DFT results

At the transition-state theory on HSE06-D3(BJ)//r2SCAN+rVV10 level, the reaction MoO2(acac)* + H2 → MoHO2* + Hacac on amorphous MoO3 with 4.1 OH per nm² (a model of molybdenum's native oxide), carrying the product of O-H* + MoO2(acac)2 → O-MoO2(acac)* + Hacac (1.46 nm² periodic slab, gas held at 10 Pa) (remark: not checked against measurements; from a constrained structure, not a true saddle; one patch of a glass that a learned potential made; the precursor's own reaction is doubtful; with estimated vibrations) shows an Arrhenius activation energy referenced to the adsorbed state at 250 °C of 1.53 eV, a log10 of the surface reaction rate constant relative to the adsorbed state, k in s⁻¹, T = 250 °C of -3.5 and a log10 of the reaction probability per impingement at T = 250 °C of -17.6.